Computed values

According to r2SCAN+D3(BJ), C<sub>10</sub>H<sub>6</sub>Te<sub>2</sub> [P-1] (-1.2% biaxial strain in the (001) plane) has an electron band mass of 1.62 m0. At the LDA level, ZrCuP<sub>2</sub> [P4/nmm] (at 6 GPa) shows a D(E) averaged from about 0.2 eV below to about 0.2 eV above E<sub>F</sub> of 0.321 states/eV per atom. At the r²SCAN level, Cu<sub>4</sub>Ni<sub>2</sub>PtCo [I4mm] shows a D(E) averaged from about 0.2 eV below to about 0.2 eV above E<sub>F</sub> of 0.692 states/eV per atom, an electron spin polarization in an energy window around E<sub>F</sub> of -39.42 %, an elastic modulus C<sub>11</sub> of 178.5 GPa, an elastic modulus C<sub>12</sub> of 233.1 GPa, an elastic modulus C<sub>13</sub> of 161.4 GPa and an elastic modulus C<sub>33</sub> of 226.7 GPa. At the r²SCAN level, ordered Sc<sub>0.75</sub>In<sub>0.25</sub>N [C2/c] (-1.5% biaxial strain in the (001) plane) shows a first-shell N bond distance (max.) of 2.310 Å and an ε<sub>⊥</sub> (normal to the (001) plane) of 0.690 %. At the CHGNet 0.3.0 (machine-learned potential) level, Mo<sub>3</sub>V<sub>5</sub> [P4/mmm] (-1.2% uniaxial strain along [001]) shows a volume of 14.1 Å3/atom. At the r²SCAN level, NpBr3 [P63/m] shows a calculated electronic band gap of 1.33 eV. At the revTPSS level, VAgO<sub>3</sub> [R-3] shows a hole effective mass (harmonic mean over directions) of 1.884 m0. At the LDA level, GaSc<sub>5</sub>Te<sub>4</sub> [I4/m] (at 0.5 GPa) shows a D(E) averaged from about 0.2 eV below to about 0.2 eV above E<sub>F</sub> of 0.528 states/eV per atom.